| compound | symmetry | method | average electron effective mass [mₑ] |
|---|---|---|---|
| trigonal MnCd2I6 | P-31m, trigonal | r²SCAN+U+rVV10 | 0.79 |
| orthorhombic MgAgNaBr4 | Imma, orthorhombic | r²SCAN+rVV10 | 0.30 |
| tetragonal Fe2Ra3O6 | I4/mmm, tetragonal | r²SCAN+U | 1.20 |
| trigonal LiKSbBr6 | P312, trigonal | r²SCAN+rVV10 | 2.90 |
| monoclinic RaN | C2/m, monoclinic | r²SCAN+rVV10 | 0.76 |
| monoclinic PdHgF4 | P21/c, monoclinic | r2SCAN meta-GGA | 0.55 |
| orthorhombic IrF6 | Pnma, orthorhombic | r²SCAN+rVV10 | 40.00 |
| triclinic C26H22O10 | P-1, triclinic | r²SCAN+rVV10 | 8.10 |
| RhTeCl | C2/m | r²SCAN+rVV10 | 0.54 |
| monoclinic UPb2S4I | C2/m, monoclinic | r²SCAN+rVV10 | 10.00 |
| orthorhombic AgCs2Cl3 | Pnma, orthorhombic | r²SCAN+rVV10 | 0.48 |
| orthorhombic NbTl5S4Cl2 | Amm2, orthorhombic | r²SCAN+rVV10 | 1.50 |
| tetragonal TiBeNa2S4 | I-4, tetragonal | r2SCAN meta-GGA | 2.10 |
| Hf2Sb2S7 | Imm2 | r²SCAN+rVV10 | 0.95 |
| K2NaNbSe4 | I-42m | r²SCAN+rVV10 | 1.00 |
| orthorhombic CuLaBaS3 | Pnma, orthorhombic | r²SCAN+rVV10 | 0.69 |